Computed values

Within r2SCAN on r2SCAN+rVV10 geometries, an F atom (in F3S; bonded to S; F-S 1.59 Å) of reacted SF4 (split into F3S (on Ge) and F (on Si)) on hydrogen-passivated Si<sub>0.5</sub>Ge<sub>0.5</sub>(100)-2×1 surface (one H on each dimer atom) (coverage 0.82 per nm²) (remark: one random arrangement of the alloy; other products may be lower; less sure, as electrons probably drifted into a level that the hole pulls down) is found to have a F Bader charge (core-hole state, incl. hole charge) of 0.03 e and a gain in QTAIM electron population of the adsorbate due to the core hole (exaggerates the charge transfer) of 0.44. Within r2SCAN, a substitutional rhenium impurity at the gallium site (Re<sub>Ga</sub>) in zinc-blende GaP (F-43m) (net spin 0 μB at charge 0 and 1 μB at charge -1) is found to have a configuration coordinate displacement ΔQ for the 0/-1 transition of 1.96 amu^½ Å and a ΔR<sub>max</sub> between charge states 0 and -1 of 0.12 angstrom. The recoil ejection of HfBr2 from the surface of monoclinic HfO<sub>2</sub>(-111), initially bare, with O replaced by 2 Br at 5.3 per nm² (kick along the outward normal to the group HfBr2 as a whole, which has 3 Hf-Br and 1 Hf-O bonds to the surface and whose Hf lies 2.07 Å below the highest atom, 1.31 nm² cell at 0 K) was studied in r2SCAN molecular dynamics (remark: not checked against measurements; it probably comes clear as an ion, and the cost of making it neutral is counted; may be off, as the trajectory didn't conserve energy well), where its est. post-escape outward K.E. of HfBr<sub>3</sub>O (recoil energy 12.2 eV) equals 0.15 eV. Within HSE06, a zirconium–carbon defect pair (Zr<sub>Al</sub>–C<sub>N</sub>) in wurtzite AlN (in its lowest form at each charge) (remark: not checked against measurements) is found to have a charge-state transition level (+1/0) referenced to the VBM of 1.12 eV, a pressure coefficient of ε(+1/0) − E<sub>V</sub> of 2 meV/GPa and a ∂(E<sub>CBM</sub> − ε(+1/0))/∂P of 41 meV/GPa. the gas-phase formation of Co(CH<sub>3</sub>)(CO)<sub>3</sub> and Al(CH<sub>2</sub>CHCH<sub>2</sub>)(CH<sub>3</sub>)<sub>2</sub> from Co(CH<sub>2</sub>CHCH<sub>2</sub>)(CO)<sub>3</sub> and Al(CH<sub>3</sub>)<sub>3</sub> via ligand exchange was studied in PW6B95-D3(BJ) on a saddle from the learned potential OrbMol-v2 (remark: not checked against measurements; DFT didn't confirm this saddle), where its electronic energy of the transition structure in step 1 of the 2-step singlet mechanism referenced to the isolated reactants equals 41.2 kJ/mol. Within HSE06 (relaxed in HSE06), interstitial H in amorphous In-Ga-Zn oxide (In:Ga:Zn = 2:1:3) (162-atom sample no. 3, Fermi level at the conduction band minimum, against ½H2) (remark: a learned potential made the glass; the activation energy is too high, to judge by measurements) is found to have a formation plus migration energy for long-range diffusion, from the lowest-energy site, charge state +1 of 0.23 eV. the splitting of Si(OH)<sub>3</sub>-GeH<sub>3</sub> (model cluster for SiGe) at its Si–Ge bond by the OH⁻ anion together with the N(CH<sub>3</sub>)<sub>4</sub>⁺ cation in aqueous medium (3 further explicit waters, etchant at 1 mol/L, its parts already together, associative path) was studied in B3LYP-D4/C-PCM (remark: this method missed its lab check; ωB97M-V's barriers for Ge and SiGe are far above those from measured etch rates), where its ΔG at 25 °C from the lower to the upper of the two points defining the ωB97M-V barrier equals 73.9 kJ/mol. Within r2SCAN-D4/SMD//B3LYP-D4, attack by H<sub>2</sub>O<sub>2</sub>, with retention of its O–O bond, that ruptures the Sn–O bond of a Sn(OH)-OSnOH cluster representing SnO in aqueous medium (3 further explicit waters, etchant at 1 mol/L, a path on which the metal first binds the new group) (remark: this method missed its lab check; the change with temperature is unreliable; the metal has fewer neighbors than in many solids, so may react far more easily than its film; the metal may hold too few waters; ωB97M-V's barriers on metals are below measured ones; forms with a further bridge, which can be much lower, were left out) is found to have a lg(k/s⁻¹) per bond from Eyring theory at 80 °C and c(etchant) = 1 mol/L of 7.9.